Task: estimate the r²SCAN+rVV10 result for one Br atom on free-standing graphene with a 21.8° tilt boundary of pentagons and heptagons (remark: r2SCAN+rVV10 missed the one such barrier measured; bonds of the sheet break open; a lower site may be missing; the atom probably desorbs more easily than it passes).
Answer: barrier to pass through the sheet from where it lands 10.72 eV

Task: estimate the r²SCAN+rVV10 result for Sc single atom + V_S(top) + V_S(bottom), nearest pair, in free-standing 1T-HfS₂ monolayer (remark: not checked against measurements).
Answer: barrier to pass through the sheet from where it lands 1.81 eV

Q: What does r²SCAN+rVV10 give for single Br atom + free-standing monolayer h-BN with a 6-atom, one-ring pore and 6 rim atoms each terminated by one H (remark: r2SCAN+rVV10 missed the one such barrier measured; the atom probably desorbs more easily than it passes)?
A: The barrier to pass through the sheet from where it lands is 1.40 eV.

Task: estimate the rev-vdW-DF2 on r²SCAN+rVV10 geometries result for one Ca atom on free-standing monolayer 1T-PtSe2 with one Se vacancy in the upper face (remark: not checked against measurements).
Answer: barrier to pass through the sheet from where it lands (from above) 1.88 eV and barrier to pass through the sheet from where it lands (from below) 1.51 eV

Task: estimate the RPBE on r²SCAN+rVV10 geometries result for Zn adatom on free-standing 1T-phase PtSe₂ monolayer with a single Pt monovacancy (remark: not checked against measurements; may not be converged; a trap on the path costs more to leave; from below, a trap on the path costs more to leave; the highest hop lies on one face, not in the crossing; leaving the opening costs more).
Answer: barrier to pass through the sheet from where it lands (from above) 0.05 eV and barrier to pass through the sheet from where it lands (from below) 1.44 eV

Task: estimate the rev-vdW-DF2 on r²SCAN+rVV10 geometries result for one Hf atom on free-standing monolayer 1H-MoSe2 with a vacancy of one Mo and all its six Se neighbours (remark: not checked against measurements; the empty opening is metastable; a trap on the path costs more to leave; leaving the opening costs more).
Answer: barrier to pass through the sheet from where it lands 0.21 eV

Q: What does HSE06-D3(BJ) on r²SCAN+rVV10 geometries give for one Se atom on suspended graphene with a hexavacancy whose 6 rim carbons are each passivated by one H (remark: r2SCAN+rVV10 missed the one such barrier measured; the atom probably desorbs more easily than it passes; partly strain, at r2SCAN+rVV10's lattice constant)?
A: The barrier to pass through the sheet from where it lands is 1.39 eV.

Q: What does r²SCAN+rVV10 give for single Pb atom on freestanding 1H-phase MoTe₂ monolayer with two Te vacancies on opposite faces at nearest sites (remark: not checked against measurements; leaving the opening costs more)?
A: The barrier to pass through the sheet from where it lands is 1.11 eV.

Task: estimate the HSE06+rVV10 on r²SCAN+rVV10 geometries result for isolated Ta atom on free-standing monolayer 1H-MoS₂ stretched biaxially by 6%, with two closest-spaced S vacancies on opposite faces (remark: not checked against measurements; leaving the opening costs more).
Answer: barrier to pass through the sheet from where it lands 1.15 eV

Q: What does HSE06+rVV10 on r²SCAN+rVV10 geometries give for single Zr atom on suspended single-layer 1T-ZrS₂ with one V_S in the top face (remark: not checked against measurements; a trap on the path costs more to leave)?
A: The barrier to pass through the sheet from where it lands (from above) is 1.34 eV and the barrier to pass through the sheet from where it lands (from below) is 2.18 eV.

Q: What does RPBE on r²SCAN+rVV10 geometries give for an isolated Sc atom on suspended graphene with a 555-777 reconstructed double vacancy (remark: not checked against measurements)?
A: The barrier to pass through the sheet from where it lands is 4.99 eV.

Task: estimate the rev-vdW-DF2 on r²SCAN+rVV10 geometries result for one P guest atom on free-standing monolayer 1H-MoS₂ with a top-and-bottom pair of V_S (closest possible) (remark: r2SCAN+rVV10 missed the one such barrier measured; bonds of the sheet break open; only between two bound sites, not for getting free; leaving the opening costs more; partly strain, at r2SCAN+rVV10's lattice constant).
Answer: barrier to pass through the sheet from where it lands 2.14 eV